Simulation summary

rev-vdW-DF2 gives the reaction Ru(tmm)* + O* → Ru(CH2C(CH)CH2)* + OH* on Ru(10-15) (tmm: trimethylenemethane) (remark: this method missed its lab check) an activation barrier from the separately adsorbed reactants of 1.80 eV.
RPBE//rev-vdW-DF2 predicts that the conversion of MoO2NCl* and H* to MoO2N* and HCl* on the mixed Mo–N termination of β-Mo2N(001) (remark: the program warned about an electronic state; only an estimate, as no saddle converged; the top lies below the separated reactants or products) has an activation barrier from the separately adsorbed reactants of 1.61 eV.
r2SCAN+rVV10//rev-vdW-DF2 predicts that H2* + I* → HI* + H* on Mo3Si (110), Si-terminated surface (remark: the same calculation in rev-vdW-DF2 missed its lab check; the top lies below the separated reactants or products) has an activation barrier from the separately adsorbed reactants of 1.19 eV.
RPBE//rev-vdW-DF2 gives the CH2C(O)CHCHCH* + O* → CH2C(O)CHCCH* + OH* step on the (110) surface of Mo an activation barrier from the separately adsorbed reactants of 1.70 eV.